First-principles data

According to ωB97X-D3(BJ), gaseous IrO2F⁺ (doublet, cation of: fluorodioxoiridium) has a highest Hirshfeld spin population on one O atom of 0.41 and a Hirshfeld spin population on the F atom of 0.13.
At the r²SCAN+rVV10 level, rock salt Al0.83Sc0.17N with O on 12.5% of the anion sites and compensating vacancies on 4.17% of the cation sites (stress-free, one quasi-random Al38Sc8N42O6 cell) (remark: this method missed its lab check) shows an energy relative to the wurtzite phase of 184.3 meV per formula unit.
According to r²SCAN + Boltzmann transport with a constant relaxation time, delta-dinickel silicide (after r2SCAN structural relaxation, unit cell with b < a < c) (remark: this method missed its lab check on Hall coefficients for a constant mean free path; the mean Hall coefficient's sign depends on the scattering that is assumed) has an ordinary weak-field Hall coefficient at 295 K (negative if electron-like) (field along a) of 0.603 ×10⁻¹⁰ m³/C, an ordinary weak-field Hall coefficient at 295 K (negative if electron-like) (field along b) of -2.32 ×10⁻¹⁰ m³/C, an ordinary weak-field Hall coefficient at 295 K (negative if electron-like) (field along c) of 2.90 ×10⁻¹⁰ m³/C and an ordinary weak-field Hall coefficient at 295 K (negative if electron-like) (averaged over directions) of 0.394 ×10⁻¹⁰ m³/C.
According to transition-state theory with Eckart tunneling on r²SCAN-D4//ωB97X-D3(BJ), the oxidative addition reaction RhCl(PF₃) + CH₃CH₂I → Rh(C₂H₅)ClI(PF₃) in the gas phase (remark: the same calculation in ωB97M-V missed its lab check on rates; needs a change of spin, so may be far slower; overstated, as the saddle lies below the reactants; may be far slower at low pressure; backside and radical paths weren't searched) has a log10 of the rate constant in cm³ molecule⁻¹ s⁻¹ (100 °C, singlet path, high-pressure limit) of -9.6, a log10 of the rate constant in cm³ molecule⁻¹ s⁻¹ (200 °C, singlet path, high-pressure limit) of -9.6, a log10 of the rate constant in cm³ molecule⁻¹ s⁻¹ (300 °C, singlet path, high-pressure limit) of -9.6 and a log10 of the rate constant in cm³ molecule⁻¹ s⁻¹ (400 °C, singlet path, high-pressure limit) of -9.9.
According to ωB97M-V//ωB97X-D3(BJ), the gas-phase dissociative ionization e⁻ + InMe3(NHMe2) → InMe3⁺ + HNMe2 + 2 e⁻ (remark: not checked against measurements) has a thermochemical threshold energy at 0 K of 8.87 eV.
According to PBEsol on HSE06 geometries, a C_La center in hexagonal lanthanum sesquioxide (charge +3, spin 1, about C1 symmetry, nucleus: La with 7 O at 2.32 to 2.70 Å, 2.7 Å from the atom with the most spin) (remark: a lower, rearranged state exists; not fully relaxed) has a net spin on the atom (in its Voronoi cell) of 0.010 electrons.
According to DFT-r2SCAN, an Os_Hf center in monoclinic hafnium(IV) oxide [P2₁/c] (total magnetization (μB): 1 for q = -3, 0 for q = -4, metastable minimum for q = -3) (remark: one charge is never the lowest (negative U); the host also self-traps holes; such energies were too low in their lab check) has a vertical emission energy if radiative (hole capture at charge -4) of 2.61 eV and a vertical photoionization energy (hole release from charge -3) of 4.33 eV.
At the r²SCAN+rVV10//rev-vdW-DF2 level, CH₃CH* → CH₃* + CH* on Pt(111) (remark: the same calculation in rev-vdW-DF2 missed its lab check) shows an activation barrier from the adsorbed reactant of 1.13 eV.
At the transition-state theory on HSE06-D3(BJ)//r²SCAN+rVV10 level, the reaction PhPO3H2 → C6H6O3P* + H* (by O-H scission, opening one of the surface's Si-O bonds; PhPO3H2 = phenylphosphonic acid) on amorphous SiO₂ with a methylated surface, used as a model of SiOCH, having 2.8 Si-CH₃ and 1.4 OH per square nanometer (at a gas pressure of 10 Pa, in a 1.45 nm² simulation cell) (remark: r2SCAN+rVV10 missed its lab check on sticking probabilities; a lower path may exist; one patch of a glass that a learned potential made; the slab may have a lower form; with estimated vibrations) shows a log10 of the rate constant of the reaction from the adsorbed state in s⁻¹ (250 °C) of -4.8.
According to B2GP-PLYP-D3(BJ)//ωB97X-D3(BJ), the gas-phase dissociative electron attachment e⁻ + SrCp2 → SrCp + Cp⁻ (remark: not checked against measurements) has a thermochemical threshold energy at 0 K of 2.09 eV.
At the optB88-vdW//rev-vdW-DF2 level, the (310) surface plane of copper dialuminide (CuAl₂) [I4/mcm] (outer planes as cut: Al/Al/Al/Al at depths of 0.0/0.1/1.3/1.4 Å, axes: 6.0 × 6.0 × 4.9 Å) (remark: not checked against measurements) shows a work function of 4.08 eV.
According to transition-state theory on ωB97M(2)//ωB97M-V, the gas-phase reaction BiH2(iPr) → BiH3 + propene (remark: not checked against measurements) has a log10 of the high-pressure rate constant in s⁻¹ (200 °C) of -11.5, a log10 of the high-pressure rate constant in s⁻¹ (300 °C) of -7.1 and a log10 of the high-pressure rate constant in s⁻¹ (400 °C) of -4.0.
At the DFT-r2SCAN level, polar orthorhombic (Pca21) Hf0.5Zr0.5O2 with Mo on 12.5% of the cation sites and compensating vacancies on 6.25% of the cation sites (stress-free, one quasi-random Zr14Hf12Mo4O64 cell, lowest unconstrained path found for polarization reversal in 32 formula units) (remark: not checked against measurements) shows a switching barrier of 34.7 meV per formula unit.
According to r²SCAN+rVV10, Mo(NtBu)2(NMe2)2 adsorbed on amorphous Al2O3 with 7.2 OH per nm² (adsorbed without dissociation, 0.45/nm²) (remark: not checked against measurements; one small patch, and a learned potential made the glass; the surface is metastable, as it has a lower form; at best metastable, as a reacted form is lower in r2SCAN+rVV10; a bond of the surface opens) has an adsorption energy (negative if bound) of -1.74 eV.
At the transition-state theory on optB88-vdW//r²SCAN+rVV10 level, 1-octanethiol adsorbed on amorphous Si₃N₄ film surface with NH₂ and NH site densities of 4.3 and 4.3 nm⁻², respectively (2.33 nm² periodic slab model) (remark: not checked against measurements; one patch of a glass that a learned potential made; the slab has a lower form) shows a Arrhenius activation energy of molecular desorption (250 °C) of 1.14 eV, a log10 of the rate constant of molecular desorption in s⁻¹ (150 °C) of 5.8, a log10 of the rate constant of molecular desorption in s⁻¹ (250 °C) of 8.4, a log10 of the rate constant of molecular desorption in s⁻¹ (350 °C) of 10.1 and a log10 of the rate constant of molecular desorption in s⁻¹ (450 °C) of 11.3.
According to PBE0-D3(BJ)/SMD//B3LYP-D4 with no outer waters, the aqueous conversion of [Hf(C2H3O2)2(OH)2(H2O)2] (pentagonal bipyramidal, singlet, ligand bound by 3 carboxyl O) to [Hf(C2H3O2)2(OH)2(H2O)2] (octahedral, singlet, ligand bound by 2 carboxyl O) (ligand, in any protonation state: acetate) (remark: not checked against measurements) has a standard Gibbs energy change at 25 °C of -9.5 kJ/mol.
According to HSE06 ΔSCF, a Ge atom (bonded to 4 Ge at 2.44 to 2.49 Å; 1.9 Å into the Ge from the interface) in a stack of SiO₂/Ge(001) stack (remark: atoms' shifts narrowly missed their lab check; one small model of the interface) has a core-level Ge 2p binding-energy shift (relative to the mean line inside the Ge) of -0.02 eV.
According to r²SCAN-D4//ωB97X-D3(BJ), the gas-phase dissociative electron attachment e⁻ + c-C4H3F5 → C4H2F5⁻ (SMILES FC1[CH]C(F)(F)C1(F)F) + H (parent molecule: 1,1,2,2,3-pentafluorocyclobutane) (remark: not checked against measurements) has a thermochemical threshold energy at 0 K of 1.60 eV.
According to DFT-PBEsol, rutile TiO₂ with 2 Ti replaced by Sc and 1 by W in a supercell of 8 formula units (most stable configuration found, fully relaxed cell, orthorhombic Imm2, parent rutile axes with a ≤ b, monodomain, constant strain, T = 0 K) (remark: the same calculation in r2SCAN+rVV10 missed its lab check; the cell is polar, so this may be a frozen ferroelectric's response; undoped rutile TiO2 comes out much too soft) has a permittivity between fields of ±1 MV/cm (along c) of 124, a polarization induced by 1 MV/cm (along c) of 10.90 μC/cm² and an energy density stored at 1 MV/cm (along c) of 5.32 J/cm³.
According to ωB97M-V/SMD//B3LYP-D4, the first intermediate in the aqueous cleavage of the Ta-O bond of TaO(OH)2-OTaO(OH)2 (a cluster model of Ta2O5) by HO2⁻ (keeping its O-O bond) (3 further explicit waters, etchant at 1 mol/L, a path on which the metal first binds the new group; at this point: with the bond whole and a new group other than water on the metal) has a Ta-O Wiberg bond order (bond to the leaving group) of 0.44, an intrinsic atomic orbital charge on the central Ta of 1.90 e and an intrinsic atomic orbital charge on the leaving O of -0.82 e.
At the LAK on r²SCAN geometries level, an O atom (bonded to 2 In and 2 Zn; 2.93 Å from the defect) at interstitial H (charge -1; as H on metal; nearest metals Zn at 1.7 Å, Zn at 1.8 Å, In at 2.8 Å, Zn at 2.9 Å and Zn at 3.1 Å) in amorphous In-Zn-O with In:Zn = 1:1 (remark: such values missed their lab check; a learned potential made the glass; usually not the lowest form at this charge) shows a quadrupole coupling C_Q of ¹⁷O of -1.93 MHz.
According to r²SCAN+rVV10 on rescaled r²SCAN geometries, a Fᵢ center in Ru₂Al₃ [I4/mmm] (most favorable position, F surrounded by 3 Al and 1 Ru atoms, supplied by HF decomposition with H₂ evolution) (remark: not checked against measurements) has a solution energy (without zero-point energy) of 2.47 eV and a solution energy (with zero-point energy from r2SCAN) of 2.41 eV.
According to PW6B95-D3(BJ)//ωB97X-D3(BJ), the gas-phase reaction Ru(C2H5)Cp(CO) + B(OH)(OSiH3)2 → RuH(OB(OSiH3)2)(C2H5)Cp(CO) (second reactant: a molecular model of boron's hydroxyl; surface modeled: silica) (remark: not checked against measurements) has an activation enthalpy at 298 K (from separated reactants, singlet path) of 85.3 kJ/mol.
According to transition-state theory on HSE06-D3(BJ)//r²SCAN+rVV10, the reaction SbH3(g) → SbH2* + H* (dissociative adsorption; SbH2 goes to the Si atom and H to the Ge atom) at the two atoms of one dimer (bare Si and bare Ge) on clean Si(001)-2×1 (2.36 nm² cell) (remark: r2SCAN+rVV10 missed its lab check on barriers; a lower path may exist) has a log10 of the rate of crossing the barrier in s⁻¹ (from the gas at 1 Torr, per free site, 1000 °C) of 4.4, a log10 of the rate constant of crossing the barrier in s⁻¹ (from the adsorbed state, 400 °C) of 7.4, a log10 of the rate constant of crossing the barrier in s⁻¹ (from the adsorbed state, 600 °C) of 8.5, a log10 of the rate constant of crossing the barrier in s⁻¹ (from the adsorbed state, 800 °C) of 9.3 and a log10 of the rate constant of crossing the barrier in s⁻¹ (from the adsorbed state, 1000 °C) of 9.7.